Computed values

Calculations on a neutral cadmium vacancy (site 2 of 5) in Cd5ZnS6 (space group Pm, no. 6) (24 atoms per supercell, pure elements as reference) with PET-OMat-S+D3(BJ) (machine-learned potential) yield a formation energy of 3.99 eV.

Calculations on a neutral lithium interstitial in ordered Mg0.5Cd0.25Hg0.25Te (space group Amm2, no. 38) (32 atoms per supercell, pure elements as reference) with vdW-DF3-opt2 (remark: doubtful: it includes the strain energy of another functional's geometry) yield a formation energy of -0.35 eV.

With HSE06, we obtain for a neutral bismuth vacancy in Ba5Sn2Bi (space group I4/mcm, no. 140) (32 atoms per supercell, pure elements as reference) (remark: doubtful: it includes the strain energy of another functional's geometry) a formation energy of 3.36 eV.

Calculations on a neutral nitrogen vacancy (next to 4 In and 2 Y) in Y3ScIn4N8 (space group Cm, no. 8) (32 atoms per supercell, pure elements as reference) with PBEsol yield a formation energy of 1.88 eV.

Calculations on neutral antisite copper on the zinc sublattice in Hf3Cu2Zn3 (space group P-62m, no. 189) (24 atoms per supercell, pure elements as reference) with HSE06 (remark: doubtful: it includes the strain energy of another functional's geometry) yield a formation energy of 0.24 eV.

With PBEsol, we obtain for neutral interstitial barium in Ba8SrPt4 (space group P-1, no. 2) (26 atoms per supercell, pure elements as reference) a formation energy of 0.69 eV.

Calculations on neutral antisite magnesium on the indium sublattice in Mg5In (space group Cmmm, no. 65) (36-atom cell, In-rich growth conditions) with HSE06 (remark: doubtful: it includes the strain energy of another functional's geometry) yield a formation energy of 0.60 eV.

Calculations on a neutral zinc vacancy (8-fold site) in ordered Pd2ZnSn0.5Ge0.5 (space group P4/mmm, no. 123) (32 atoms per supercell, pure elements as reference) with r²SCAN yield a formation energy of 0.62 eV.

Calculations on a neutral Fe-on-Zr antisite (14-fold site) in Zr6FeGa2 (space group P-62m) (27-atom cell, from the pure elements) with r²SCAN (remark: doubtful: the cells may be in different spin or electronic states, so their differences needn't come from the stated change) yield a formation energy of 0.72 eV.

Calculations on a neutral platinum vacancy in C15 PuPt2 (24-atom cell, Pt-rich growth conditions) with r²SCAN (remark: doubtful: it includes the strain energy of another functional's geometry) yield a formation energy of 1.28 eV.

Calculations on a neutral niobium vacancy (next to 1 Al and 13 Nb) in Nb8Al (space group Fmmm, no. 69) (36-atom cell, Al-rich growth conditions) with r²SCAN+SOC (remark: doubtful: it includes the strain energy of another functional's geometry) yield a formation energy of 2.87 eV.

With PBEsol, we obtain for neutral antisite aluminum on the zirconium sublattice in Zr2AlN (space group R-3m, no. 166) (52 atoms per supercell, pure elements as reference) a formation energy of 2.01 eV.

Calculations on a neutral magnesium vacancy (site 1 of 5) in Mg14InBi (space group P4/mmm, no. 123) (32 atoms per supercell, pure elements as reference) with PBEsol yield a formation energy of 0.73 eV.

Calculations on a neutral silicon vacancy (next to 1 Ge, 4 Si, 3 Ta and 2 Ti) in ordered TiTaGe1.5Si2.5 (space group C2, no. 5) (24 atoms per supercell, pure elements as reference) with HSE06 (remark: doubtful: it includes the strain energy of another functional's geometry) yield a formation energy of 2.18 eV.

With PET-MAD-S 1.6 (machine-learned potential), we obtain for neutral antisite lithium on the sodium sublattice in ordered KNa0.5Li0.5Te (space group P-4m2, no. 115) (48 atoms per supercell, pure elements as reference) a formation energy of -0.24 eV.

Calculations on a neutral palladium vacancy (site 2 of 2) in Nb12Pd3In (space group Pmmm, no. 47) (32 atoms per supercell, pure elements as reference) with PBEsol yield a formation energy of 3.96 eV.

With HSE06, we obtain for a neutral zirconium vacancy (13-fold site) in Zr4Co7Ge3Si3 (space group R3m, no. 160) (34 atoms per supercell, pure elements as reference) (remark: doubtful: it includes the strain energy of another functional's geometry) a formation energy of 3.85 eV.

With LDA, we obtain for a neutral nitrogen vacancy (next to 1 Al and 3 Ga) in GaAl2N2P (space group P3m1, no. 156) (24 atoms per supercell, pure elements as reference) (remark: doubtful: it includes the strain energy of another functional's geometry) a formation energy of 3.25 eV.

Calculations on neutral antisite lanthanum on the copper sublattice in LaCu4In (space group F-43m, no. 216) (24 atoms per supercell, pure elements as reference) with r²SCAN yield a formation energy of 2.47 eV.

With r²SCAN, we obtain for a neutral Ag vacancy (5-fold site) in Ca2MgAg3Al4 (space group P-4m2) (30-atom cell, from the pure elements) (remark: doubtful: it includes the strain energy of another functional's geometry) a formation energy of 1.32 eV.

With PET-OMAD-S (machine-learned potential), we obtain for a neutral cadmium vacancy (site 1 of 3) in ordered Cd0.5Hg0.5Te (space group Pm, no. 6) (24 atoms per supercell, pure elements as reference) a formation energy of 2.22 eV.

With r²SCAN, we obtain for a neutral yttrium vacancy (next to 3 As and 3 S) in Y6As2PS3 (space group P-1, no. 2) (36 atoms per supercell, pure elements as reference) a formation energy of 2.72 eV.

Calculations on a neutral nitrogen interstitial in Sr5Ge2Si (space group I4/mcm, no. 140) (32 atoms per supercell, pure elements as reference) with SG4 (remark: doubtful: it includes the strain energy of another functional's geometry) yield a formation energy of -0.89 eV.

Calculations on neutral interstitial silver in Ag7Cu2 (space group C2/m, no. 12) (36-atom cell, Cu-rich growth conditions) with r²SCAN+SOC (remark: doubtful: it includes the strain energy of another functional's geometry) yield a formation energy of 1.66 eV.